Calculated properties

| Compound | Space group | System | Functional | Bonds cut per unit area of the cleavage plane [per nm²] | Longitudinal modulus along the plane normal [GPa] |
|---|---|---|---|---|---|
| SiO2 | P41212 | mode I cleavage on (101), α-cristobalite structure, cut between atomic planes 0.43 Å apart, with O outermost on both sides | r2SCAN meta-GGA | 4.7 | 97 |
| CrSi2 | P6222 | mode I cleavage on (0001), C40 structure, cut between atomic planes 2.10 Å apart, with Cr and Si outermost on both sides | r2SCAN meta-GGA | 36.4 | 454 |
| TiB2 | P6/mmm | cleavage on the (10-10) plane, AlB2-type structure, cut between atomic planes 0.87 Å apart, with B outermost on one side and Ti on the other | r2SCAN meta-GGA | 71.8 | 677 |